* Ag4InSr (F-43m): r2SCAN meta-GGA bulk modulus 68 GPa
* ZnZr4 (I4/m): r2SCAN meta-GGA bulk modulus 92 GPa
* ScBr2Cl (C2/m): r²SCAN+rVV10 bulk modulus 15 GPa
* H2MgO6Se2 (P2_1/c): r2SCAN meta-GGA bulk modulus 42 GPa
* MnO2Zn (I-42d): r²SCAN+U bulk modulus 134 GPa
* FeMn4V3 (P4/mmm): r2SCAN meta-GGA bulk modulus 92 GPa
* Ba8PdAg2 (C2/m): r2SCAN meta-GGA bulk modulus 13 GPa
* Ag5F2Se (Cm): r2SCAN meta-GGA bulk modulus 66 GPa
* AgMg2AlTe4 (I-42m): r²SCAN+rVV10 bulk modulus 43 GPa
* TlBa2YCu2O7 (P4/mmm): r2SCAN meta-GGA bulk modulus 115 GPa
* B4Ba2Ir2Rh3 (Fmmm): r2SCAN meta-GGA bulk modulus 158 GPa
* Cd2Tm (P6/mmm): r2SCAN meta-GGA bulk modulus 65 GPa
* LuMnSi (Pnma): r2SCAN meta-GGA bulk modulus 92 GPa
* CaLa4Mg (P4/mmm): r2SCAN meta-GGA bulk modulus 23 GPa
* LaP3O9 (C2221): r2SCAN meta-GGA bulk modulus 69 GPa
* AuBr3Rb (C2/m): r²SCAN+rVV10 bulk modulus 18 GPa